1. α-quartz SiO2 [P3221], Al on Si's site next to interstitial H, charge -1, spin 1/2, about C1 symmetry, nucleus: O with 2 Si at 1.60 to 1.63 Å, 2.41 Å from the atom with the most spin: PBEsol on HSE06 geometries (remark: this charge is never the stable one) a_iso(¹⁷O) -13.6 MHz, b(¹⁷O) in A∥ = a + 2b -4.10 MHz, ¹⁷O nuclear quadrupole coupling e²Qq/h -5.16 MHz, Voronoi spin population of the atom 0.024 electrons
2. monoclinic HfO2 [P21/c], La on Hf's site next to a vacancy of O, charge 0, spin 1/2, on the O site with 3 Hf at a mean 2.08 Å, about C1 symmetry, nucleus: O with 3 Hf at 2.06 to 2.17 Å, 3.72 Å from the atom with the most spin: PBEsol on HSE06 geometries a_iso(¹⁷O) -8.86 MHz, b(¹⁷O) in A∥ = a + 2b -1.65 MHz, ¹⁷O nuclear quadrupole coupling e²Qq/h 1.31 MHz, Voronoi spin population of the atom 0.040 electrons